Q: What does ωB97M-V/C-PCM//B3LYP-D4 give for aqueous-phase scission of the hafnium–oxygen bond in Hf(OH)3-OHf(OH)3 (a molecular model for HfO2) by H2O2 (whose oxygen–oxygen bond stays intact) (extra explicit waters: 3, etchant: 1 M, path: new group binds to the metal first) (remark: this method missed its lab check; includes the metal's uptake of water; the metal may hold too few waters; forms with a further bridge, which can be much lower, were left out)?
A: The Gibbs free energy of the third intermediate (bond intact, new non-water ligand on the metal) relative to the separated reactants at 25 °C is -120.5 kJ mol⁻¹, the Gibbs free energy of the fourth transition state (2 H transfers) relative to the separated reactants at 25 °C is -54.2 kJ mol⁻¹, the Gibbs energy of the fourth intermediate relative to the separated reactants (with the bond whole and a new group other than water on the metal, 25 °C) is -63.6 kJ/mol, the relative free energy ΔG of the Hf–O bond-breaking transition state TS5 at 25 °C (separated reactants taken as zero) is -63.1 kJ mol⁻¹ and the ΔG_PC relative to isolated reactants (T = 25 °C) is -85.7 kJ mol⁻¹.

Q: What does r²SCAN-D4/SMD//B3LYP-D4 give for aqueous-phase HF2⁻ attack cleaving the Si–O linkage of a SiF3-OAs(OH)2 cluster representing arsenic-doped oxide (explicit solvation by 3 further H2O, 1 mol dm⁻³ etchant, by an associative mechanism) (remark: this method missed its lab check)?
A: The Gibbs energy ΔG at 25 °C of the third intermediate (an adduct) referenced to infinitely separated reactants is -29.8 kJ mol⁻¹, the Gibbs energy of the fourth transition state relative to the separated reactants (Si-F forms and H transfer, 25 °C) is -6.5 kJ/mol, the free energy of the adduct INT4 relative to the isolated reactants at 25 °C is -32.7 kJ mol⁻¹, the free energy of intermediate 5 (adduct) at 25 °C with respect to the separated reactants is -48.8 kJ mol⁻¹, the Gibbs energy of the sixth activated complex (Si-O cleavage) minus the summed Gibbs energies of the isolated reactants at 25 °C is -28.0 kJ mol⁻¹ and the ΔG_PC relative to isolated reactants (T = 25 °C) is -58.0 kJ mol⁻¹.